Computed values

We ran DFT (r2SCAN) on CrB-type YCo [Cmcm] and found that its modulus of rigidity is 31 GPa and its E-modulus is 80 GPa.
We ran r2SCAN+D4 on Ag₃Hf [P4/mmm, No. 123] and found that its modulus of rigidity is 27 GPa and its E-modulus is 74 GPa.
We ran DFT (r2SCAN) on Cu2ZnSiTeSe3 [Cm] and found that its modulus of rigidity is 30 GPa and its E-modulus is 79 GPa.
We ran DFT (r2SCAN) on Co₆Mn₅Si [Immm, No. 71] and found that its modulus of rigidity is 128 GPa and its E-modulus is 321 GPa.
When Bi3Sb2Te2 [C2/m] is calculated with r2SCAN+rVV10, the modulus of rigidity is 14 GPa and the E-modulus is 36 GPa.
When Na₂WO₄ (sodium tungstate) [Fd3̄m, No. 227] is calculated with r2SCAN+U, the modulus of rigidity is 34 GPa and the E-modulus is 86 GPa.
When LaRu2Si2 [I4/mmm] is calculated with DFT (PBEsol), the modulus of rigidity is 78 GPa and the E-modulus is 197 GPa.
When BeZnGe₂N₄ [I4̄, No. 82] is calculated with r2SCAN+rVV10, the modulus of rigidity is 124 GPa and the E-modulus is 309 GPa.